compound & symmetry & case & functional & remark & result \\
\hline
orthorhombic HfZr$_{5}$In$_{6}$ & Immm, No. 71 & Nb$_\text{Zr}$ center (site 3 of 3), substituted fraction x = 1/15 & GGA-PBEsol & - & density of states within about 0.4 eV of the Fermi level 0.656 states/eV per atom \\
orthorhombic MoCoSi & Pnma, No. 62 & - & HSE & - & density of states within about 0.4 eV of the Fermi level 0.497 states/eV per atom \\
La3Fe5O12 & Ia-3d & Ca substituting for La, 1 in 12 & GGA-PBEsol & doubtful: the cell isn't fully relaxed & density of states within about 0.4 eV of the Fermi level 0.425 states/eV per atom; spin polarisation near the Fermi level -88.43 %; net spin moment of the cell 69 μB; largest spin moment on one atom 3.374 μB \\
Co2Zr3Si4 & C2/m & Hf substituting for Zr (8-fold site), 11.1% Hf & r²SCAN+rVV10 & - & density of states within about 0.4 eV of the Fermi level 0.561 states/eV per atom \\
L12 TiIr3 & Pm-3m & Nb substituting for Ti, 1 in 8 & r²SCAN & - & density of states within about 0.4 eV of the Fermi level 0.666 states/eV per atom \\
tetragonal BaTi$_{4}$O$_{6}$ & P4/mmm, No. 123 & - & r²SCAN & - & density of states within about 0.4 eV of the Fermi level 0.433 states/eV per atom \\
hexagonal ScPt$_{2}$Sn & P6$_{3}$/mmc, No. 194 & - & OFR2 & - & density of states within about 0.4 eV of the Fermi level 0.414 states/eV per atom \\
monoclinic Sc$_{6}$Te$_{3}$SeS$_{2}$ & C2/m, No. 12 & neutral V$_\text{Te}$ center (site 1 of 2), 36-atom supercell & vdW-DF2 & - & density of states within about 0.4 eV of the Fermi level 0.593 states/eV per atom \\
Ti5Si3 & P63/mcm & Rh substituting for Ti (8-fold site), 1 in 20 & HSE & - & density of states within about 0.4 eV of the Fermi level 0.437 states/eV per atom \\
HfNbMo2N4 & P3m1 & neutral Mo vacancy (site 1 of 2), 32-atom cell & r²SCAN+SOC & - & density of states within about 0.4 eV of the Fermi level 0.405 states/eV per atom \\
Ti5NbC3 & C2/m & Hf substituting for Ti (site 2 of 4), 1 in 20 & r²SCAN+SOC & - & density of states within about 0.4 eV of the Fermi level 0.560 states/eV per atom \\
monoclinic FeMn$_{2}$S$_{4}$ & Cm, No. 8 & Ge$_\text{Mn}$ center (6-fold site), substituted fraction x = 1/8 & SOGGA & - & density of states within about 0.4 eV of the Fermi level 0.654 states/eV per atom; spin polarisation near the Fermi level -15.64 %; net spin moment of the cell 3.108 μB; largest spin moment on one atom 3.528 μB \\